Relaxed structures from a DFT study of the As vacancy at the As core of the Lomer edge dislocation in GaAs (F-43m)

They can include metastable forms and reference structures, such as a clean host or a free molecule. Learned potentials proposed many of the starting structures, and made any amorphous part.

The defect in the dipole's cell (As279Ga280, charge +1), relaxed in r2SCAN:
559
Lattice="19.9079 -20.1493 -2.0116 19.9108 20.1493 1.9971 0 0 16.0337" pbc="T T T"
Ga 27.781 -0.604 -0.058
Ga 19.98 -17.984 -0.008
As 22.069 -16.556 -0.009
As 18.125 -16.468 -0.008
Ga 24.426 -12.285 -0.011
Ga 20.44 -12.245 -0.008
Ga 16.542 -12.146 -0.006
Ga 12.63 -11.986 -0.005
As 26.503 -10.887 -0.014
As 18.527 -10.758 -0.007
As 22.45 -10.811 -0.01
As 10.614 -10.682 -0.005
As 14.635 -10.684 -0.006
Ga 8.636 -6.683 -0.004
Ga 12.593 -6.681 -0.005
Ga 16.487 -6.572 -0.006
Ga 20.345 -6.484 -0.009
Ga 24.338 -6.484 -0.015
Ga 28.392 -6.43 -0.032
Ga 32.565 -6.388 0.024
As 10.613 -5.364 -0.004
As 6.733 -5.229 -0.004
As 14.497 -5.229 -0.005
As 18.339 -5.04 -0.008
As 22.29 -5.032 -0.01
As 26.308 -4.986 -0.016
As 30.457 -4.894 -0.05
As 34.684 -4.94 -0.013
Ga 9.403 -1.241 -0.005
Ga 11.835 -1.242 -0.005
Ga 5.573 -0.822 -0.003
Ga 15.667 -0.821 -0.008
Ga 1.575 -0.734 -0.008
Ga 19.672 -0.742 -0.011
Ga 23.697 -0.696 -0.019
Ga 37.375 -0.648 -0.047
Ga 33.386 -0.633 0.45
As 19.6 -19.385 2
Ga 18.31 -15.074 2.004
Ga 22.267 -15.135 1.998
As 20.342 -13.661 2
As 24.351 -13.734 1.995
As 16.477 -13.52 2
Ga 18.519 -9.368 1.999
Ga 22.438 -9.372 1.996
Ga 26.472 -9.409 1.994
Ga 30.501 -9.417 1.993
Ga 10.615 -9.341 2
Ga 14.621 -9.34 1.999
As 8.608 -8.023 2.002
As 12.62 -8.022 1.999
As 16.57 -7.939 1.999
As 20.456 -7.904 1.997
As 24.444 -7.935 1.995
As 28.482 -7.892 1.993
Ga 10.616 -4.032 2
Ga 6.856 -3.87 2.001
Ga 14.38 -3.87 1.999
Ga 29.849 -3.715 1.993
Ga 18.135 -3.63 1.997
Ga 22.074 -3.606 1.995
Ga 26.072 -3.551 1.994
Ga 35.208 -3.624 1.99
As 8.795 -2.511 2
As 12.438 -2.515 2
As 5.141 -2.212 2.003
As 16.095 -2.212 1.997
As 20.015 -2.146 1.997
As 23.982 -2.111 1.995
As 37.123 -2.06 1.991
As 28.034 -2.008 1.994
Ga 8.194 1.913 2.002
Ga 13.047 1.913 1.998
Ga 4.075 2.104 2.003
Ga 17.172 2.101 1.996
Ga 21.181 2.148 1.996
Ga 25.12 2.209 1.995
Ga 36.005 2.264 1.99
Ga 28.798 2.672 1.993
Ga 32.256 2.695 1.991
As 10.62 3.113 1.999
As 6.255 3.474 2.001
As 14.988 3.472 1.998
As 19.09 3.588 1.996
As 23.06 3.637 1.996
As 26.773 3.922 1.994
As 34.294 3.928 1.991
As 30.52 4.281 1.992
Ga 8.595 7.718 1.999
Ga 12.632 7.721 1.999
Ga 16.712 7.869 1.997
Ga 20.703 7.902 1.996
Ga 24.6 8.001 1.995
Ga 28.513 8.159 1.993
As 10.612 9.245 1.996
As 14.63 9.271 1.995
As 18.688 9.343 1.997
As 22.614 9.392 1.995
As 26.507 9.462 1.994
Ga 24.653 13.577 1.994
Ga 16.785 13.689 2.006
Ga 20.791 13.668 1.995
As 18.844 15.128 1.995
As 22.799 15.11 1.995
Ga 33.384 -0.63 3.539
Ga 19.972 -17.989 4.009
As 22.061 -16.558 4.002
As 18.094 -16.5 4.001
Ga 24.425 -12.285 4.002
Ga 20.439 -12.246 4.006
Ga 16.54 -12.147 4.005
Ga 12.63 -11.988 4.004
As 26.502 -10.887 4.002
As 18.526 -10.759 4.004
As 22.449 -10.811 4.003
As 10.615 -10.683 4.006
As 14.634 -10.685 4.005
Ga 8.636 -6.683 4.007
Ga 12.593 -6.681 4.004
Ga 16.486 -6.572 4.004
Ga 20.344 -6.484 4.002
Ga 24.337 -6.484 4.004
Ga 28.393 -6.429 4.018
Ga 32.566 -6.388 3.96
As 10.614 -5.364 4.005
As 6.733 -5.229 4.006
As 14.496 -5.229 4.004
As 18.338 -5.04 4.002
As 22.29 -5.032 4.001
As 26.308 -4.986 4.004
As 30.458 -4.893 4.035
As 34.684 -4.939 3.996
Ga 9.404 -1.24 4.005
Ga 11.835 -1.241 4.005
Ga 5.572 -0.82 4.009
Ga 15.668 -0.821 4.003
Ga 1.575 -0.733 4.015
Ga 19.673 -0.742 4.003
Ga 23.698 -0.696 4.01
Ga 27.782 -0.603 4.045
Ga 37.374 -0.645 4.027
As 7.763 0.533 4.007
As 13.476 0.533 4.003
As 3.702 0.702 4.009
As 17.543 0.698 4.002
As 21.567 0.747 4.002
As 25.597 0.816 4.002
As 35.495 0.871 3.963
As 29.306 1.313 3.973
As 31.808 1.281 3.951
Ga 10.617 4.637 4.005
Ga 6.408 4.914 4.007
Ga 14.83 4.913 4.003
Ga 18.881 5.011 4.001
Ga 22.847 5.054 4.001
Ga 26.682 5.296 3.998
Ga 34.375 5.301 3.989
Ga 30.527 5.572 3.997
As 8.584 6.219 4.005
As 12.651 6.22 4.004
As 16.792 6.418 4.002
As 20.81 6.479 4.001
As 24.667 6.623 3.999
As 28.516 6.828 4.001
As 32.537 6.83 3.996
Ga 14.652 10.747 4.003
Ga 18.698 10.784 4.002
Ga 22.62 10.783 4
Ga 26.52 10.806 4
As 16.682 12.226 4.003
As 20.68 12.249 4.001
As 24.57 12.21 4
As 12.621 12.251 4.004
Ga 19.098 16.54 4.003
Ga 23.013 16.518 4.001
As 21.141 18.014 4.001
As 32.85 -1.962 5.795
As 19.568 -19.399 6.005
Ga 18.297 -15.094 6.01
Ga 22.263 -15.137 6.008
As 20.331 -13.672 6.008
As 24.348 -13.735 6.006
As 16.472 -13.53 6.006
Ga 18.519 -9.367 6.009
Ga 22.44 -9.37 6.008
Ga 26.478 -9.404 6.009
Ga 30.522 -9.394 5.998
Ga 10.615 -9.342 6.01
Ga 14.62 -9.341 6.009
As 8.609 -8.024 6.011
As 12.62 -8.022 6.009
As 16.569 -7.94 6.009
As 20.457 -7.904 6.007
As 24.447 -7.934 6.009
As 28.489 -7.889 6.024
Ga 10.616 -4.031 6.008
Ga 6.851 -3.867 6.01
Ga 14.383 -3.868 6.008
Ga 18.148 -3.627 6.006
Ga 22.11 -3.6 6.005
Ga 26.194 -3.521 6.006
Ga 34.82 -3.465 5.999
Ga 30.545 -3.299 5.985
As 8.793 -2.512 6.009
As 12.44 -2.514 6.009
As 5.131 -2.213 6.011
As 16.103 -2.213 6.006
As 20.035 -2.148 6.006
As 24.038 -2.119 6.006
As 37.008 -2.102 5.995
As 28.206 -2.029 6.01
Ga 8.191 1.913 6.012
Ga 13.047 1.913 6.008
Ga 4.069 2.104 6.015
Ga 17.173 2.102 6.006
Ga 21.182 2.149 6.007
Ga 25.119 2.208 6.009
Ga 35.949 2.222 6.003
Ga 32.278 2.63 5.976
Ga 28.804 2.655 5.981
As 10.618 3.113 6.01
As 6.251 3.473 6.012
As 14.988 3.473 6.008
As 19.09 3.588 6.007
As 23.061 3.638 6.006
As 26.78 3.914 5.996
As 34.281 3.918 5.989
As 30.547 4.24 5.981
Ga 8.594 7.718 6.012
Ga 12.632 7.721 6.008
Ga 16.712 7.869 6.008
Ga 20.703 7.902 6.006
Ga 24.6 8 6.004
Ga 28.513 8.16 6.005
As 10.611 9.245 6.013
As 14.63 9.271 6.011
As 18.688 9.343 6.008
As 22.614 9.391 6.005
As 26.507 9.462 6.006
Ga 24.654 13.577 6.005
Ga 16.785 13.689 6
Ga 20.791 13.668 6.008
As 18.844 15.128 6.01
As 22.8 15.11 6.006
Ga 33.239 -0.628 7.923
Ga 19.959 -17.999 8.01
As 22.05 -16.564 8.008
As 18.075 -16.517 8.01
Ga 24.427 -12.282 8.01
Ga 16.538 -12.153 8.011
Ga 20.437 -12.25 8.01
Ga 12.628 -11.997 8.012
As 26.506 -10.882 8.014
As 18.523 -10.762 8.011
As 22.448 -10.813 8.01
As 10.616 -10.688 8.013
As 14.631 -10.691 8.012
Ga 8.636 -6.68 8.014
Ga 12.595 -6.679 8.012
Ga 16.491 -6.569 8.011
Ga 20.356 -6.478 8.009
Ga 24.364 -6.468 8.008
Ga 28.465 -6.355 8.005
Ga 32.581 -6.348 8.003
As 10.615 -5.363 8.013
As 6.732 -5.227 8.014
As 14.5 -5.227 8.012
As 18.346 -5.039 8.01
As 22.306 -5.029 8.009
As 26.343 -4.971 8.008
As 34.692 -4.945 7.994
As 30.53 -4.821 7.988
Ga 9.401 -1.239 8.013
Ga 11.834 -1.239 8.013
Ga 5.563 -0.821 8.016
Ga 15.671 -0.821 8.011
Ga 1.554 -0.736 8.018
Ga 19.68 -0.742 8.01
Ga 23.712 -0.697 8.01
Ga 37.338 -0.687 8.004
Ga 27.806 -0.619 8.014
As 7.757 0.532 8.015
As 13.478 0.532 8.011
As 3.689 0.698 8.017
As 17.547 0.697 8.01
As 21.574 0.746 8.009
As 25.61 0.814 8.009
As 35.437 0.818 7.988
As 29.282 1.333 7.999
As 31.769 1.326 7.996
Ga 10.617 4.638 8.014
Ga 6.405 4.914 8.017
Ga 14.829 4.915 8.012
Ga 18.881 5.012 8.011
Ga 22.847 5.055 8.01
Ga 26.685 5.288 8.002
Ga 34.37 5.289 8
Ga 30.537 5.542 7.993
As 8.583 6.219 8.017
As 12.651 6.222 8.014
As 16.792 6.419 8.013
As 20.81 6.48 8.011
As 24.671 6.619 8.006
As 28.528 6.81 8.001
As 32.534 6.82 8.002
Ga 14.639 10.771 8.007
Ga 18.69 10.793 8.008
Ga 22.619 10.784 8.01
Ga 26.521 10.805 8.011
As 16.675 12.24 8.011
As 24.571 12.209 8.01
As 12.626 12.302 8.007
As 20.679 12.25 8.013
Ga 22.995 16.524 8.01
Ga 19.028 16.568 8.013
As 21.11 18.007 8.01
As 19.568 -19.4 10.014
Ga 18.296 -15.095 10.01
Ga 22.262 -15.139 10.01
As 20.331 -13.673 10.011
As 24.348 -13.736 10.01
As 16.472 -13.531 10.016
Ga 18.523 -9.365 10.013
Ga 22.448 -9.365 10.01
Ga 26.498 -9.382 10.01
Ga 30.525 -9.383 10.009
Ga 10.616 -9.342 10.015
Ga 14.622 -9.34 10.013
As 8.609 -8.024 10.016
As 12.621 -8.022 10.014
As 16.572 -7.939 10.014
As 20.462 -7.902 10.012
As 24.457 -7.926 10.011
As 28.513 -7.854 10.01
Ga 10.616 -4.031 10.017
Ga 6.851 -3.866 10.018
Ga 14.384 -3.867 10.016
Ga 18.151 -3.627 10.013
Ga 22.117 -3.597 10.012
Ga 26.208 -3.513 10.011
Ga 34.831 -3.499 10.009
Ga 30.541 -3.342 10.01
As 8.793 -2.512 10.017
As 12.44 -2.514 10.017
As 5.129 -2.213 10.02
As 16.104 -2.213 10.014
As 20.038 -2.148 10.013
As 24.045 -2.118 10.012
As 37 -2.107 10.007
As 28.217 -2.025 10.011
As 32.836 -2.003 10.01
Ga 8.188 1.913 10.019
Ga 13.048 1.913 10.016
Ga 4.062 2.101 10.021
Ga 17.173 2.101 10.014
Ga 21.183 2.148 10.013
Ga 25.12 2.205 10.013
Ga 35.925 2.197 10.008
Ga 28.794 2.667 10.011
Ga 32.265 2.656 10.01
As 10.618 3.113 10.018
As 6.246 3.471 10.02
As 14.989 3.473 10.016
As 19.091 3.588 10.015
As 23.061 3.637 10.014
As 26.772 3.92 10.011
As 34.28 3.918 10.009
As 30.533 4.256 10.01
Ga 8.601 7.727 10.018
Ga 12.634 7.731 10.016
Ga 16.708 7.878 10.014
Ga 20.701 7.907 10.013
Ga 24.603 7.996 10.012
Ga 28.522 8.142 10.01
As 10.617 9.258 10.018
As 14.628 9.285 10.015
As 18.685 9.35 10.015
As 22.617 9.39 10.013
As 26.515 9.451 10.011
Ga 24.651 13.581 10.012
Ga 16.766 13.708 10.013
Ga 20.782 13.679 10.014
As 18.833 15.133 10.014
As 22.795 15.112 10.014
Ga 19.972 -17.991 12.01
As 22.06 -16.559 12.014
As 18.096 -16.501 12.018
Ga 24.428 -12.282 12.011
Ga 20.441 -12.245 12.011
Ga 16.541 -12.146 12.016
Ga 12.63 -11.988 12.02
As 26.507 -10.883 12.007
As 18.527 -10.758 12.016
As 22.451 -10.81 12.011
As 10.615 -10.683 12.019
As 14.634 -10.684 12.017
Ga 8.636 -6.682 12.021
Ga 12.595 -6.68 12.019
Ga 16.491 -6.57 12.018
Ga 20.356 -6.479 12.016
Ga 24.364 -6.469 12.014
Ga 28.465 -6.355 12.015
Ga 32.581 -6.348 12.015
As 10.615 -5.364 12.02
As 6.732 -5.228 12.021
As 14.499 -5.228 12.019
As 18.346 -5.04 12.017
As 22.306 -5.029 12.016
As 26.343 -4.972 12.013
As 34.692 -4.945 12.023
As 30.53 -4.822 12.031
Ga 9.402 -1.239 12.021
Ga 11.834 -1.24 12.021
Ga 5.564 -0.821 12.023
Ga 15.671 -0.821 12.018
Ga 1.555 -0.737 12.023
Ga 19.68 -0.742 12.017
Ga 23.712 -0.697 12.014
Ga 37.338 -0.688 12.01
Ga 27.806 -0.619 12.008
As 7.757 0.532 12.023
As 13.478 0.532 12.019
As 3.689 0.698 12.025
As 17.547 0.697 12.017
As 21.574 0.746 12.017
As 25.611 0.814 12.016
As 35.437 0.817 12.028
As 29.282 1.333 12.022
As 31.769 1.325 12.024
Ga 10.619 4.641 12.021
Ga 6.407 4.915 12.022
Ga 14.829 4.918 12.019
Ga 18.879 5.015 12.018
Ga 22.845 5.056 12.016
Ga 26.684 5.288 12.02
Ga 34.37 5.288 12.018
Ga 30.537 5.542 12.026
As 8.585 6.223 12.021
As 12.651 6.226 12.02
As 16.79 6.424 12.019
As 20.808 6.483 12.018
As 24.671 6.619 12.018
As 28.528 6.81 12.02
As 32.534 6.82 12.016
Ga 14.641 10.777 12.02
Ga 18.687 10.799 12.019
Ga 22.616 10.787 12.016
Ga 26.521 10.805 12.012
As 16.676 12.245 12.019
As 24.57 12.21 12.014
As 12.63 12.3 12.02
As 20.677 12.254 12.017
Ga 22.992 16.525 12.017
Ga 19.023 16.566 12.019
As 21.106 18.006 12.017
Ga 33.24 -0.628 12.097
As 19.599 -19.386 14.019
Ga 18.311 -15.073 14.014
Ga 22.267 -15.135 14.018
As 20.343 -13.66 14.017
As 24.352 -13.733 14.017
As 16.478 -13.52 14.021
Ga 18.521 -9.367 14.021
Ga 22.44 -9.371 14.017
Ga 26.478 -9.405 14.011
Ga 30.521 -9.394 14.02
Ga 10.615 -9.341 14.024
Ga 14.621 -9.34 14.022
As 8.608 -8.024 14.025
As 12.62 -8.022 14.023
As 16.57 -7.939 14.022
As 20.458 -7.904 14.019
As 24.447 -7.934 14.014
As 28.489 -7.889 13.996
Ga 10.617 -4.033 14.025
Ga 6.852 -3.869 14.025
Ga 14.383 -3.869 14.024
Ga 18.148 -3.628 14.021
Ga 22.11 -3.6 14.019
Ga 26.195 -3.521 14.015
Ga 34.82 -3.466 14.018
Ga 30.547 -3.299 14.034
As 8.794 -2.513 14.024
As 12.44 -2.515 14.024
As 5.132 -2.214 14.028
As 16.102 -2.214 14.022
As 20.035 -2.149 14.021
As 24.038 -2.119 14.018
As 37.009 -2.103 14.019
As 28.206 -2.03 14.011
Ga 8.192 1.913 14.026
Ga 13.047 1.913 14.023
Ga 4.069 2.103 14.026
Ga 17.172 2.102 14.02
Ga 21.181 2.149 14.018
Ga 25.119 2.208 14.015
Ga 35.95 2.221 14.013
Ga 32.278 2.629 14.045
Ga 28.803 2.656 14.039
As 10.619 3.114 14.024
As 6.251 3.473 14.025
As 14.988 3.474 14.022
As 19.089 3.589 14.021
As 23.06 3.639 14.02
As 26.78 3.914 14.026
As 34.282 3.917 14.028
As 30.548 4.24 14.039
Ga 8.601 7.726 14.025
Ga 12.634 7.73 14.024
Ga 16.707 7.878 14.024
Ga 20.699 7.907 14.022
Ga 24.599 8.001 14.019
Ga 28.512 8.16 14.015
As 10.617 9.258 14.023
As 14.628 9.285 14.024
As 18.684 9.35 14.023
As 22.613 9.393 14.019
As 26.506 9.462 14.016
Ga 24.652 13.579 14.018
Ga 16.767 13.707 14.026
Ga 20.782 13.678 14.021
As 18.834 15.133 14.023
As 22.797 15.111 14.02
As 32.851 -1.962 14.226
As 7.763 0.533 16.031
As 13.475 0.532 16.027
As 3.702 0.701 16.032
As 17.542 0.698 16.025
As 21.566 0.747 16.023
As 25.596 0.816 16.023
As 29.303 1.313 16.047
Ga 10.618 4.638 16.028
Ga 6.409 4.914 16.029
Ga 14.829 4.915 16.027
Ga 18.88 5.012 16.025
Ga 22.846 5.055 16.025
Ga 26.681 5.296 16.024
Ga 34.376 5.302 16.027
Ga 30.527 5.572 16.021
As 8.585 6.22 16.027
As 12.651 6.223 16.027
As 16.792 6.419 16.025
As 20.809 6.48 16.025
As 24.667 6.623 16.024
As 28.516 6.828 16.02
As 32.537 6.83 16.021
Ga 14.639 10.771 16.033
Ga 18.69 10.793 16.03
Ga 22.618 10.785 16.024
Ga 26.52 10.806 16.022
As 16.675 12.24 16.028
As 24.57 12.21 16.023
As 12.625 12.302 16.034
As 20.678 12.251 16.024
Ga 22.997 16.523 16.024
Ga 19.029 16.566 16.024
As 21.112 18.006 16.025
As 35.498 0.869 16.052
As 31.806 1.277 16.068
